aluminum nitride, Al monovacancy next to a Zr substitutional on Al, charge 0, spin 1, about Cs symmetry, nucleus: Al with 4 N at 1.87 to 1.89 Å, 1.87 Å from the atom with the most spin, mean of 2 alike, the lower in isotropic coupling's size of 2 such | DD-PBE0 on HSE06 geometries | N↑ − N↓ in the atom's Voronoi cell: 0.001 electrons
polar orthorhombic hafnium oxide (Pca2_1), H interstitial next to a Ti substitutional on Hf, charge -2, spin 1/2, about C1 symmetry, nucleus: Ti with 7 O at 2.08 to 2.47 Å, part of the defect and with the most spin | DD-PBE0 on HSE06 geometries (remark: the electron may be partly the host's own) | N↑ − N↓ in the atom's Voronoi cell: 0.916 electrons